First-principles data

Q: What does PBEsol give for tetragonal P42/nmc Hf$_{0.5}$Zr$_{0.5}$O$_{2}$ with Ba substituting 3.12% of the cation sites and charge-compensating vacancies on 1.56% of the O sites (in-plane lattice fixed to the polar phase's (111) plane at -3% biaxial strain, most stable orientation of this phase, one Zr$_{16}$Hf$_{15}$BaO$_{63}$ special quasirandom structure) (remark: not checked against measurements; the tetragonal cell is distorted, and is tetragonal only on average)?
A: The pseudocubic lattice parameter, shortest axis is 5.142 Å, the middle pseudocubic lattice parameter is 5.153 Å and the longest cell edge in the pseudocubic setting is 5.249 Å.